| formula | symmetry | system | method | remark | substitution energy [eV] |
|---|---|---|---|---|---|
| ZrHf2S4Se2 | P3m1 | Te_Se center (next to 3 Hf), 1-in-8 replacement | SOGGA | doubtful: it includes the strain energy of another functional's geometry | 0.86 |
| NpNa5O6 | C2/m | Sr_Na center (site 3 of 3), 1-in-15 replacement | MACE-MPA-0 (machine-learned potential) | - | -2.60 |
| SnRh2Y | I4/mmm | Al_Sn center, 1-in-8 replacement | HSE06 hybrid DFT | doubtful: it includes the strain energy of another functional's geometry | -0.25 |
| SrLaIr | P3m1 | Y substituting for La, 1 in 9 | PET-OMat-S (machine-learned potential) | - | 0.26 |
| scheelite-type lutetium orthovanadate | - | Ir_V center, 1-in-4 replacement | r2SCAN meta-GGA | - | 8.07 |
| antimony telluroiodide | C2/m | Br_Te center, 1-in-12 replacement | DFT-LDA | doubtful: it includes the strain energy of another functional's geometry | -0.29 |
| CuAu3La2 | Pmm2 | Ni_Au center (next to 3 Au), 1-in-12 replacement | r2SCAN+rVV10 | - | 1.09 |
| Ir4YCa | F-43m | Sr_Y center, 1-in-4 replacement | DFT-LDA | - | 1.62 |
| 1T-SnSe2 | P-3m1 | Mo substituting for Sn, 1 in 9 | OFR2 | doubtful: it includes the strain energy of another functional's geometry | 0.67 |
| rock-salt tin telluride | Fm-3m | Zr_Sn center, 1-in-16 replacement | TM | doubtful: it includes the strain energy of another functional's geometry | 0.03 |
| cristobalite-type germanium dioxide | P41212 | Pt_Ge center, 1-in-8 replacement | r2SCAN meta-GGA | - | 6.20 |
| Zn2CdMgSe4 | Pmm2 | In_Mg center, 1-in-4 replacement | DFT-LDA | doubtful: it includes the strain energy of another functional's geometry | 2.43 |